Simulation summary

r2SCAN+rVV10 predicts that Cu1 Ge2 Li4 Zn1 (112) (space group P-4m2) has a surface energy σ of 1.06 J m-2.

r2SCAN meta-GGA predicts that Al5 Ga6 Mg1 Nb3 O24 (110) (space group Cm) has a surface energy σ of 1.34 J m-2.

r2SCAN meta-GGA gives the (401) surface of Ga2Se3 (space group C2/m) (remark: perhaps lowered by a distortion) a surface energy σ of 0.16 J m-2.

r2SCAN+rVV10 predicts that the (21-1) surface of (C2H6)(CH4)(HCl)2(PBrF2) (space group P-1) (remark: perhaps lowered by a distortion) has a surface energy σ of 0.08 J m-2.

r2SCAN meta-GGA gives Ge1 Mo1 Ru1 (210) (space group F-43m) a surface energy σ of 2.31 J m-2.

r2SCAN meta-GGA gives Al1 As4 Ga1 Hg1 Si1 (120) (space group P222) a surface energy σ of 0.65 J m-2.

r2SCAN meta-GGA predicts that B2 Ba2 Hg1 O6 (111) (space group C2/m) has a surface energy σ of 0.31 J m-2.

r2SCAN meta-GGA gives Bi2 Rh2 Sr1 (102) (space group P4/nmm) a surface energy σ of 0.75 J m-2.